O interstitial in amorphous InGaZnO$_{4}$ (cooling rate 270 K/ps), at a site where it rests at charge 0 as a peroxide ion, with O bonded to Zn at 1.91 Å, Ga at 2.05 Å, and O bonded to Ga at 1.98 Å, Zn at 1.99 Å; HSE06 (relaxed in HSE06) (remark: a learned potential made the glass; not checked against measurements, and a related check on crystals missed; one site in one model); trap depth E$_{c}$ − E$_{t}$ (-1/0) 1.17 eV; trap depth E$_{c}$ − E$_{t}$ (-2/-1) 1.12 eV; trap level E$_{t}$ − E$_{v}$ (-2/0) 1.38 eV; trap level E$_{t}$ − E$_{v}$ (-1/0) 1.36 eV; trap level E$_{t}$ − E$_{v}$ (-2/-1) 1.40 eV